Calculated properties

When ordered Ba₀.₅Sr₀.₅AgSeF [P4mm] is calculated with DFT (r2SCAN), the elastic shear modulus is 25.8 GPa, the E is 67.0 GPa, the Poisson's ratio ν is 0.30, the ρ is 6.19 g/cc, the modulus of hydrostatic compression is 54.9 GPa and the A^U is 0.48.
We ran DFT (r2SCAN) on In₃Ni₂ [P3̄m1] and found that its elastic shear modulus is 55.3 GPa, its E is 142 GPa, its Poisson's ratio ν is 0.28, its ρ is 8.72 g/cc, its modulus of hydrostatic compression is 109 GPa and its A^U is 0.16.
When 2H-CuYO₂ is calculated with DFT (r2SCAN), the elastic shear modulus is 36.3 GPa, the E is 99.4 GPa, the Poisson's ratio ν is 0.37, the ρ is 5.00 g/cc, the modulus of hydrostatic compression is 124 GPa and the A^U is 3.5.
We ran DFT (r2SCAN) on CsNa₂Cl₃·2H₂O [C2/c] and found that its elastic shear modulus is 10.7 GPa, its E is 27.4 GPa, its Poisson's ratio ν is 0.28, its ρ is 2.55 g/cc, its modulus of hydrostatic compression is 20.6 GPa and its A^U is 0.49.
When C34H28CaN2O8P2 [C2] is calculated with r²SCAN+rVV10, the elastic shear modulus is 6.2 GPa, the E is 16.3 GPa, the Poisson's ratio ν is 0.32, the ρ is 1.52 g/cc, the modulus of hydrostatic compression is 13.9 GPa and the A^U is 5.3.
When ordered SrGa₃.₅Al₀.₅ [P4̄m2] is calculated with DFT (r2SCAN), the elastic shear modulus is 32.2 GPa, the E is 81.8 GPa, the Poisson's ratio ν is 0.27, the ρ is 5.47 g/cc, the modulus of hydrostatic compression is 58.5 GPa and the A^U is 0.27.
When Al₄Cr₃ [I4/mmm] is calculated with DFT (r2SCAN), the elastic shear modulus is 91.0 GPa, the E is 215 GPa, the Poisson's ratio ν is 0.18, the ρ is 4.53 g/cc, the modulus of hydrostatic compression is 111 GPa and the A^U is 1.3.
We ran DFT (r2SCAN) on W2Ir3Ga [P4/mmm] and found that its elastic shear modulus is 162 GPa, its E is 414 GPa, its Poisson's ratio ν is 0.28, its ρ is 19.3 g/cc, its modulus of hydrostatic compression is 311 GPa and its A^U is 0.41.
We ran DFT (r2SCAN) on La2C2F [C2/c] and found that its elastic shear modulus is 27.1 GPa, its E is 70.6 GPa, its Poisson's ratio ν is 0.30, its ρ is 5.54 g/cc, its modulus of hydrostatic compression is 55.5 GPa and its A^U is 0.68.
We ran DFT (r2SCAN) on CoAl12 [Im-3] and found that its elastic shear modulus is 51.7 GPa, its E is 131 GPa, its Poisson's ratio ν is 0.27, its ρ is 3.12 g/cc, its modulus of hydrostatic compression is 95.7 GPa and its A^U is 0.00.
We ran r²SCAN+rVV10 on Nb₃SBr₇ [P3m1] and found that its elastic shear modulus is 20.1 GPa, its E is 50.2 GPa, its Poisson's ratio ν is 0.25, its ρ is 5.22 g/cc, its modulus of hydrostatic compression is 28.3 GPa and its A^U is 3.4.
We ran DFT (r2SCAN) on AlRh₃La₂ [R3̄m] and found that its elastic shear modulus is 41.7 GPa, its E is 112 GPa, its Poisson's ratio ν is 0.34, its ρ is 8.86 g/cc, its modulus of hydrostatic compression is 115 GPa and its A^U is 1.5.
We ran DFT (r2SCAN) on GaCr₂V [Ama2] and found that its elastic shear modulus is 80.3 GPa, its E is 191 GPa, its Poisson's ratio ν is 0.19, its ρ is 6.64 g/cc, its modulus of hydrostatic compression is 104 GPa and its A^U is 0.05.
We ran DFT (r2SCAN) on ZrRu₂Ge [Fm3̄m] and found that its elastic shear modulus is 106 GPa, its E is 276 GPa, its Poisson's ratio ν is 0.29, its ρ is 9.98 g/cc, its modulus of hydrostatic compression is 223 GPa and its A^U is 0.06.
When Mo₆WV₅ [Immm] is calculated with DFT (r2SCAN), the elastic shear modulus is 85.4 GPa, the E is 230 GPa, the Poisson's ratio ν is 0.35, the ρ is 9.64 g/cc, the modulus of hydrostatic compression is 249 GPa and the A^U is 0.74.
We ran DFT (r2SCAN) on AlAuCu₂Se₄ [I4̄2m] and found that its elastic shear modulus is 10.4 GPa, its E is 29.8 GPa, its Poisson's ratio ν is 0.43, its ρ is 6.24 g/cc, its modulus of hydrostatic compression is 71.5 GPa and its A^U is 8.6.
We ran DFT (r2SCAN) on AlFe₂Si [P4/mmm] and found that its elastic shear modulus is 146 GPa, its E is 364 GPa, its Poisson's ratio ν is 0.25, its ρ is 6.47 g/cc, its modulus of hydrostatic compression is 238 GPa and its A^U is 0.13.
When Ni₃Fe [Pmmn] is calculated with DFT (r2SCAN), the elastic shear modulus is 96.9 GPa, the E is 252 GPa, the Poisson's ratio ν is 0.30, the ρ is 8.89 g/cc, the modulus of hydrostatic compression is 210 GPa and the A^U is 0.18.
When C₉H₇ClN₂S₂ [P2₁] is calculated with r²SCAN+rVV10, the elastic shear modulus is 4.5 GPa, the E is 11.7 GPa, the Poisson's ratio ν is 0.32, the ρ is 1.61 g/cc, the modulus of hydrostatic compression is 10.5 GPa and the A^U is 2.8.
We ran DFT (r2SCAN) on Ca3Rh2Ga4 [C2/m] and found that its elastic shear modulus is 28.8 GPa, its E is 74.9 GPa, its Poisson's ratio ν is 0.30, its ρ is 5.31 g/cc, its modulus of hydrostatic compression is 61.2 GPa and its A^U is 1.2.
We ran r²SCAN+U on MgMnO2 [R-3m] and found that its elastic shear modulus is 94.0 GPa, its E is 236 GPa, its Poisson's ratio ν is 0.26, its ρ is 4.55 g/cc, its modulus of hydrostatic compression is 162 GPa and its A^U is 0.18.
We ran r²SCAN+rVV10 on NaSCN·2H₂O [C2/c] and found that its elastic shear modulus is 7.5 GPa, its E is 20.0 GPa, its Poisson's ratio ν is 0.33, its ρ is 1.63 g/cc, its modulus of hydrostatic compression is 18.5 GPa and its A^U is 3.1.
When Ca2InSn3 [Cmmm] is calculated with DFT (r2SCAN), the elastic shear modulus is 22.8 GPa, the E is 58.3 GPa, the Poisson's ratio ν is 0.28, the ρ is 5.66 g/cc, the modulus of hydrostatic compression is 43.8 GPa and the A^U is 0.17.
When ordered Mg₀.₆Zn₀.₄ [P4₂/mnm] is calculated with DFT (r2SCAN), the elastic shear modulus is 27.4 GPa, the E is 70.3 GPa, the Poisson's ratio ν is 0.28, the ρ is 3.62 g/cc, the modulus of hydrostatic compression is 54.2 GPa and the A^U is 0.84.